Crystal, Space group, Theory, Result
RhPd2Sn4, R-3m, r2SCAN meta-GGA, average QTAIM charge of Rh -0.72 e; average QTAIM charge of Pd -0.72 e; average QTAIM charge of Sn 0.54 e
monoclinic VYb₂GdO₆, "C2/m, #12", r2SCAN+U, average QTAIM charge of Gd 2.08 e; average QTAIM charge of Yb 1.91 e; average QTAIM charge of V 2.21 e; average QTAIM charge of O -1.35 e
Mn2Co3Zn3, Pmmm, r2SCAN meta-GGA, average QTAIM charge of Mn 0.47 e; average QTAIM charge of Co -0.22 e; average QTAIM charge of Zn -0.10 e
orthorhombic CuPt₂Ir, "Cmmm, #65", r2SCAN meta-GGA, average QTAIM charge of Ir 0.00 e; average QTAIM charge of Pt -0.22 e; average QTAIM charge of Cu 0.45 e
PdCuGa5, C2/c, r2SCAN meta-GGA, average QTAIM charge of Pd -0.77 e; average QTAIM charge of Cu -0.30 e; average QTAIM charge of Ga 0.21 e
monoclinic C₁₄H₁₈O₇, "P2₁, #4", r2SCAN+rVV10, average QTAIM charge of C 0.39 e; average QTAIM charge of H 0.15 e; average QTAIM charge of O -1.18 e
orthorhombic AlAgLi₄, "Immm, #71", r2SCAN meta-GGA, average QTAIM charge of Li 0.84 e; average QTAIM charge of Ag -2.07 e; average QTAIM charge of Al -1.29 e
rhombohedral GaInAgMg, "R3m, #160", r2SCAN meta-GGA, average QTAIM charge of Mg 1.55 e; average QTAIM charge of Ag -0.86 e; average QTAIM charge of In -0.16 e; average QTAIM charge of Ga -0.52 e
tetragonal CoCe₂RaS₅, "I4/mcm, #140", r2SCAN meta-GGA, average QTAIM charge of Ra 1.56 e; average QTAIM charge of Ce 1.87 e; average QTAIM charge of Co 0.88 e; average QTAIM charge of S -1.24 e
FrSr(BH4)3, P21212, r2SCAN meta-GGA, average QTAIM charge of Fr 0.90 e; average QTAIM charge of Sr 1.63 e; average QTAIM charge of B 1.79 e; average QTAIM charge of H -0.66 e
ZrCoIrSn, F-43m, r2SCAN meta-GGA, average QTAIM charge of Zr 1.62 e; average QTAIM charge of Co -0.15 e; average QTAIM charge of Ir -1.76 e; average QTAIM charge of Sn 0.29 e
orthorhombic Pd₂TmSi, "Pnma, #62", r2SCAN meta-GGA, average QTAIM charge of Tm 1.70 e; average QTAIM charge of Pd -0.89 e; average QTAIM charge of Si 0.08 e